We ran PBEsol on Ag1 Ga1 P1 Pd4 (space group P4/mmm, No. 123) and found that its volume is 14.8 Å³ per atom.
We ran HSE06 on Ba1 Mo2 O8 Sr1 (space group Pm, No. 6) and found that its highest zone-centre vibration of the computed cell is 957.2 cm⁻¹ and its energy of mixing from BaMoO4 and SrMoO4 in the P21/m structure is 10.20 meV/atom.